First-principles data

[binary-encounter-Bethe (BEB) theory on G0W0 levels//ωB97X-D3(BJ)] gaseous CaCl2, name: calcium dichloride (remark: not checked against measurements): total ionisation cross section σ_ion for 12 eV electrons = 0.497 Å², total ionisation cross section σ_ion for 15 eV electrons = 2.62 Å², total ionisation cross section σ_ion for 20 eV electrons = 5.43 Å², total ionisation cross section σ_ion for 30 eV electrons = 8.66 Å², total ionisation cross section σ_ion for 50 eV electrons = 10.7 Å², total ionisation cross section σ_ion for 70 eV electrons = 10.7 Å²
[LDA on r2SCAN+rVV10 geometries] antipolar o-Hf₀.₅Zr₀.₅O₂ (211) film (Pbca, freestanding, 5 cation layers thick), planes indexed in a 10.0 × 5.2 × 5.1 Å lattice, alternating hafnium and zirconium planes, 2 F replacing oxygen at each of 4 site(s) per 90 Å² per face (remark: not checked against measurements): surface energy γ (mean of both faces, relative to the crystal and free HF and H2O at 0 K) = -0.13 J m⁻², E_form referenced to monoclinic P21/c bulk and free molecular HF and H₂O at 0 K = -10.9 meV per cation, ΔE_bulk of the parent phase relative to the m-phase (P21/c) = 26.8 meV per cation, reaction energy relative to the bare film per O replaced by 2 F, consuming HF and releasing H₂O (negative if favorable) = -2.286 eV, magnitude of the vacuum-level offset between the two faces = 0.06 eV